Task: estimate the PET-OMAD-S (machine-learned potential) result for Hg$_{2}$Cd$_{2}$SSe$_{3}$ in P3m1.
Answer: heat of formation -0.39 eV/atom

Task: estimate the r2SCAN result for AlBAs$_{2}$ in R3m (ε_[1-100] = -1%, uniaxial).
Answer: strain energy per atom 0.919 meV/atom and σ (uniaxial, tension positive) -1.593 GPa

Q: What does DSH give for AlIrHfMg in F-43m?
A: The calculated energy gap is 1.32 eV.

Q: What does PBEsol give for Nb3C in Immm?
A: The mean atomic volume is 15.1 Å3/atom.

Task: estimate the rSCAN result for Li2PtIn in F-43m.
Answer: mean atomic volume 15.9 Å3/atom

Task: estimate the r2SCAN result for TaLiNa$_{2}$S$_{4}$ in P-42m (ε_[100] = +1%, uniaxial).
Answer: softest optical mode frequency at q = 0 (negative if unstable) 44.63 cm-1

Q: What does r2SCAN give for TaSi in Pnma (uniaxial [001] strain of +1%, laterally clamped)?
A: The softest optical mode frequency at q = 0 (negative if unstable) is 95.90 cm-1.

Q: What does vdW-DF3-opt1 give for Cd2SiS4 in I-42m (+3% uniaxial strain along [100])?
A: The calculated energy gap is 1.98 eV.